Simulation summary

Q: What does r²SCAN give for K2Ba3Ta2W2O15 [P-3m1] (temperature: 300)?
A: The lattice contribution to the thermal conductivity at 300 K, maximized over direction (Boltzmann equation, r2SCAN functional) is 3.50 W/(m·K), the κ_L (avg., isotopically pure, 300 K, r2SCAN-BTE) is 3.07 W/(m·K), the four-phonon (4ph) share of scattering among the phonons responsible for heat transport at 300 K from the Peierls–Boltzmann equation in r2SCAN is 7.0 %, the thermal-conductivity-weighted median phonon mean free path at 300 K from r2SCAN BTE calculations is 12.6 nm, the lattice thermal conductivity along the a axis at 300 K from the Boltzmann transport equation with r2SCAN is 3.50 W/(m·K) and the b-axis κ_l at T = 300 K obtained by solving the BTE with the r²SCAN functional is 3.50 W/(m·K).

Task: estimate the r²SCAN result for scheelite-type yttrium arsenate.
Answer: lattice contribution to the thermal conductivity at 300 K, maximized over direction (Boltzmann equation, r2SCAN functional) 12.92 W/(m·K) and phonon thermal conductivity divided by linear expansion coefficient at 300 K from r2SCAN 1.70 MW/m

Q: What does r²SCAN+rVV10 give for beryllium oxide (BeO) [Pnma] (temperature: 300, grain: 20)?
A: The lattice contribution to the thermal conductivity at 300 K, maximized over direction (Boltzmann equation, r2SCAN functional) is 184.88 W/(m·K), the κ_L (avg., isotopically pure, 300 K, r2SCAN-BTE) is 137.93 W/(m·K), the four-phonon (4ph) share of scattering among the phonons responsible for heat transport at 300 K from the Peierls–Boltzmann equation in r2SCAN is 5.1 %, the thermal-conductivity-weighted median phonon mean free path at 300 K from r2SCAN BTE calculations is 129.7 nm, the lattice thermal conductivity along the a axis at 300 K from the Boltzmann transport equation with r2SCAN is 139.37 W/(m·K) and the b-axis κ_l at T = 300 K obtained by solving the BTE with the r²SCAN functional is 184.88 W/(m·K).
In experiments on BeO (bromellite, P63mc), the thermal conductivity is 370 W/(m K) (in the basal plane).

Q: What does r²SCAN+D4 give for 2H-tungsten diselenide?
A: The lattice contribution to the thermal conductivity at 300 K, maximized over direction (Boltzmann equation, r2SCAN functional) is 57.11 W/(m·K) and the Δκ_L/κ_L from natural to isotopically pure composition (r2SCAN+vdW, 300 K) is 7.4 %.

Q: What does r²SCAN+rVV10 give for CsSbTe4 [P-1] (temperature: 300)?
A: The lattice contribution to the thermal conductivity at 300 K, maximized over direction (Boltzmann equation, r2SCAN functional) is 0.52 W/(m·K), the κ_L (avg., isotopically pure, 300 K, r2SCAN-BTE) is 0.34 W/(m·K), the four-phonon (4ph) share of scattering among the phonons responsible for heat transport at 300 K from the Peierls–Boltzmann equation in r2SCAN is 20.5 %, the thermal-conductivity-weighted median phonon mean free path at 300 K from r2SCAN BTE calculations is 2.7 nm, the lattice thermal conductivity along the a axis at 300 K from the Boltzmann transport equation with r2SCAN is 0.51 W/(m·K) and the b-axis κ_l at T = 300 K obtained by solving the BTE with the r²SCAN functional is 0.24 W/(m·K).

Task: estimate the r²SCAN+rVV10 result for silicon monotelluride (SiTe) [Cmc21].
Answer: lattice contribution to the thermal conductivity at 300 K, maximized over direction (Boltzmann equation, r2SCAN functional) 13.89 W/(m·K)

Task: estimate the r²SCAN result for SnKSb [P3m1] (temperature: 300).
Answer: lattice contribution to the thermal conductivity at 300 K, maximized over direction (Boltzmann equation, r2SCAN functional) 2.35 W/(m·K), κ_L (avg., isotopically pure, 300 K, r2SCAN-BTE) 2.10 W/(m·K), four-phonon (4ph) share of scattering among the phonons responsible for heat transport at 300 K from the Peierls–Boltzmann equation in r2SCAN 17.1 %, thermal-conductivity-weighted median phonon mean free path at 300 K from r2SCAN BTE calculations 19.9 nm, lattice thermal conductivity along the a axis at 300 K from the Boltzmann transport equation with r2SCAN 2.35 W/(m·K) and b-axis κ_l at T = 300 K obtained by solving the BTE with the r²SCAN functional 2.35 W/(m·K)

Q: What does r²SCAN give for PbCs2Si [I-42d] (temperature: 300)?
A: The lattice contribution to the thermal conductivity at 300 K, maximized over direction (Boltzmann equation, r2SCAN functional) is 0.20 W/(m·K), the κ_L (avg., isotopically pure, 300 K, r2SCAN-BTE) is 0.20 W/(m·K), the four-phonon (4ph) share of scattering among the phonons responsible for heat transport at 300 K from the Peierls–Boltzmann equation in r2SCAN is 8.6 %, the thermal-conductivity-weighted median phonon mean free path at 300 K from r2SCAN BTE calculations is 15.7 nm, the lattice thermal conductivity along the a axis at 300 K from the Boltzmann transport equation with r2SCAN is 0.20 W/(m·K) and the b-axis κ_l at T = 300 K obtained by solving the BTE with the r²SCAN functional is 0.20 W/(m·K).

Q: What does r²SCAN give for BeB7As7Te [Pmm2] (temperature: 300)?
A: The lattice contribution to the thermal conductivity at 300 K, maximized over direction (Boltzmann equation, r2SCAN functional) is 284.82 W/(m·K), the κ_L (avg., isotopically pure, 300 K, r2SCAN-BTE) is 234.90 W/(m·K), the four-phonon (4ph) share of scattering among the phonons responsible for heat transport at 300 K from the Peierls–Boltzmann equation in r2SCAN is 14.8 %, the thermal-conductivity-weighted median phonon mean free path at 300 K from r2SCAN BTE calculations is 374.5 nm, the lattice thermal conductivity along the a axis at 300 K from the Boltzmann transport equation with r2SCAN is 284.82 W/(m·K) and the b-axis κ_l at T = 300 K obtained by solving the BTE with the r²SCAN functional is 272.13 W/(m·K).

Task: estimate the r²SCAN result for HgAs2 [P43212] (temperature: 300).
Answer: lattice contribution to the thermal conductivity at 300 K, maximized over direction (Boltzmann equation, r2SCAN functional) 1.42 W/(m·K), κ_L (avg., isotopically pure, 300 K, r2SCAN-BTE) 1.34 W/(m·K), four-phonon (4ph) share of scattering among the phonons responsible for heat transport at 300 K from the Peierls–Boltzmann equation in r2SCAN 13.7 %, thermal-conductivity-weighted median phonon mean free path at 300 K from r2SCAN BTE calculations 36.3 nm, lattice thermal conductivity along the a axis at 300 K from the Boltzmann transport equation with r2SCAN 1.29 W/(m·K) and b-axis κ_l at T = 300 K obtained by solving the BTE with the r²SCAN functional 1.29 W/(m·K)

Q: What does r²SCAN give for TiZnCu2Te4 [P31] (temperature: 300)?
A: The lattice contribution to the thermal conductivity at 300 K, maximized over direction (Boltzmann equation, r2SCAN functional) is 4.37 W/(m·K), the κ_L (avg., isotopically pure, 300 K, r2SCAN-BTE) is 4.42 W/(m·K), the four-phonon (4ph) share of scattering among the phonons responsible for heat transport at 300 K from the Peierls–Boltzmann equation in r2SCAN is 11.0 %, the thermal-conductivity-weighted median phonon mean free path at 300 K from r2SCAN BTE calculations is 92.3 nm, the lattice thermal conductivity along the a axis at 300 K from the Boltzmann transport equation with r2SCAN is 4.37 W/(m·K) and the b-axis κ_l at T = 300 K obtained by solving the BTE with the r²SCAN functional is 4.37 W/(m·K).

Task: estimate the r²SCAN+rVV10 result for BaDyAgTe3 [Cmcm] (temperature: 300).
Answer: lattice contribution to the thermal conductivity at 300 K, maximized over direction (Boltzmann equation, r2SCAN functional) 1.93 W/(m·K), κ_L (avg., isotopically pure, 300 K, r2SCAN-BTE) 1.37 W/(m·K), four-phonon (4ph) share of scattering among the phonons responsible for heat transport at 300 K from the Peierls–Boltzmann equation in r2SCAN 11.0 %, thermal-conductivity-weighted median phonon mean free path at 300 K from r2SCAN BTE calculations 21.1 nm, lattice thermal conductivity along the a axis at 300 K from the Boltzmann transport equation with r2SCAN 1.93 W/(m·K) and b-axis κ_l at T = 300 K obtained by solving the BTE with the r²SCAN functional 0.94 W/(m·K)

Task: estimate the r²SCAN result for Ga2ZnSiN4 [I-42m] (temperature: 300, grain: 20).
Answer: lattice contribution to the thermal conductivity at 300 K, maximized over direction (Boltzmann equation, r2SCAN functional) 74.20 W/(m·K), κ_L (avg., isotopically pure, 300 K, r2SCAN-BTE) 80.01 W/(m·K), four-phonon (4ph) share of scattering among the phonons responsible for heat transport at 300 K from the Peierls–Boltzmann equation in r2SCAN 3.1 %, thermal-conductivity-weighted median phonon mean free path at 300 K from r2SCAN BTE calculations 405.0 nm, lattice thermal conductivity along the a axis at 300 K from the Boltzmann transport equation with r2SCAN 74.20 W/(m·K) and b-axis κ_l at T = 300 K obtained by solving the BTE with the r²SCAN functional 74.20 W/(m·K)

Q: What does r²SCAN give for CuAu3Ga2Al2Te8 [P2]?
A: The lattice contribution to the thermal conductivity at 300 K, maximized over direction (Boltzmann equation, r2SCAN functional) is 0.42 W/(m·K).

Task: estimate the r²SCAN+rVV10 result for stannite Cu2CdSiTe4 [I-42m].
Answer: lattice contribution to the thermal conductivity at 300 K, maximized over direction (Boltzmann equation, r2SCAN functional) 5.40 W/(m·K)

Task: estimate the r²SCAN result for TaIrO4 [P-421m] (temperature: 300).
Answer: lattice contribution to the thermal conductivity at 300 K, maximized over direction (Boltzmann equation, r2SCAN functional) 20.00 W/(m·K), κ_L (avg., isotopically pure, 300 K, r2SCAN-BTE) 18.58 W/(m·K), four-phonon (4ph) share of scattering among the phonons responsible for heat transport at 300 K from the Peierls–Boltzmann equation in r2SCAN 3.9 %, thermal-conductivity-weighted median phonon mean free path at 300 K from r2SCAN BTE calculations 78.2 nm, lattice thermal conductivity along the a axis at 300 K from the Boltzmann transport equation with r2SCAN 20.00 W/(m·K) and b-axis κ_l at T = 300 K obtained by solving the BTE with the r²SCAN functional 20.00 W/(m·K)

Q: What does r²SCAN give for Cs4ZnSnBi2Te2 [C2/m]?
A: The lattice contribution to the thermal conductivity at 300 K, maximized over direction (Boltzmann equation, r2SCAN functional) is 0.65 W/(m·K).

Task: estimate the r²SCAN result for CdMg4S5 [I-4m2].
Answer: lattice contribution to the thermal conductivity at 300 K, maximized over direction (Boltzmann equation, r2SCAN functional) 15.07 W/(m·K)

Q: What does r²SCAN give for AlCrP2O2N4 [Cm] (temperature: 300, grain: 20) (remark: without scattering by spins)?
A: The lattice contribution to the thermal conductivity at 300 K, maximized over direction (Boltzmann equation, r2SCAN functional) is 90.74 W/(m·K), the κ_L (avg., isotopically pure, 300 K, r2SCAN-BTE) is 65.07 W/(m·K), the lattice thermal conductivity along the a axis at 300 K from the Boltzmann transport equation with r2SCAN is 41.03 W/(m·K), the b-axis κ_l at T = 300 K obtained by solving the BTE with the r²SCAN functional is 90.74 W/(m·K) and the κ_ph ∥ c (300 K, BTE, r2SCAN) is 63.17 W/(m·K).

Q: What does r²SCAN give for Os2CaO6 [P42/mnm] (temperature: 300, grain: 50) (remark: without scattering by spins)?
A: The lattice contribution to the thermal conductivity at 300 K, maximized over direction (Boltzmann equation, r2SCAN functional) is 19.11 W/(m·K), the κ_L (avg., isotopically pure, 300 K, r2SCAN-BTE) is 19.27 W/(m·K), the lattice thermal conductivity along the a axis at 300 K from the Boltzmann transport equation with r2SCAN is 19.11 W/(m·K), the b-axis κ_l at T = 300 K obtained by solving the BTE with the r²SCAN functional is 19.11 W/(m·K) and the κ_ph ∥ c (300 K, BTE, r2SCAN) is 19.06 W/(m·K).

Task: estimate the r²SCAN+D4 result for GeSiAs2 [P3m1] (temperature: 300).
Answer: lattice contribution to the thermal conductivity at 300 K, maximized over direction (Boltzmann equation, r2SCAN functional) 58.70 W/(m·K), κ_L (avg., isotopically pure, 300 K, r2SCAN-BTE) 41.77 W/(m·K), four-phonon (4ph) share of scattering among the phonons responsible for heat transport at 300 K from the Peierls–Boltzmann equation in r2SCAN 7.8 %, thermal-conductivity-weighted median phonon mean free path at 300 K from r2SCAN BTE calculations 193.8 nm, lattice thermal conductivity along the a axis at 300 K from the Boltzmann transport equation with r2SCAN 58.70 W/(m·K) and b-axis κ_l at T = 300 K obtained by solving the BTE with the r²SCAN functional 58.70 W/(m·K)

Task: estimate the r²SCAN result for Pt3CaO6 [Immm].
Answer: lattice contribution to the thermal conductivity at 300 K, maximized over direction (Boltzmann equation, r2SCAN functional) 12.94 W/(m·K) and phonon thermal conductivity divided by linear expansion coefficient at 300 K from r2SCAN 1.61 MW/m

Task: estimate the r²SCAN result for Pt8Y8O27 [Pmm2] (temperature: 300, grain: 50).
Answer: lattice contribution to the thermal conductivity at 300 K, maximized over direction (Boltzmann equation, r2SCAN functional) 14.68 W/(m·K), κ_L (avg., isotopically pure, 300 K, r2SCAN-BTE) 13.91 W/(m·K), four-phonon (4ph) share of scattering among the phonons responsible for heat transport at 300 K from the Peierls–Boltzmann equation in r2SCAN 3.1 %, thermal-conductivity-weighted median phonon mean free path at 300 K from r2SCAN BTE calculations 167.6 nm, lattice thermal conductivity along the a axis at 300 K from the Boltzmann transport equation with r2SCAN 14.68 W/(m·K) and b-axis κ_l at T = 300 K obtained by solving the BTE with the r²SCAN functional 13.51 W/(m·K)

Q: What does r²SCAN give for Re2KCs3N6 [Cmc21] (temperature: 300)?
A: The lattice contribution to the thermal conductivity at 300 K, maximized over direction (Boltzmann equation, r2SCAN functional) is 1.76 W/(m·K), the κ_L (avg., isotopically pure, 300 K, r2SCAN-BTE) is 1.00 W/(m·K), the four-phonon (4ph) share of scattering among the phonons responsible for heat transport at 300 K from the Peierls–Boltzmann equation in r2SCAN is 19.1 %, the thermal-conductivity-weighted median phonon mean free path at 300 K from r2SCAN BTE calculations is 12.2 nm, the lattice thermal conductivity along the a axis at 300 K from the Boltzmann transport equation with r2SCAN is 1.76 W/(m·K) and the b-axis κ_l at T = 300 K obtained by solving the BTE with the r²SCAN functional is 0.60 W/(m·K).